Calculated properties

Crystal & Space group & Functional & Computed band-gap energy [eV] \\
\hline
PdPt$_2$AuO$_6$ & Cmmm & r2SCAN & 0.00 \\
SrPtSn2 & P21/m & r2SCAN & 0.00 \\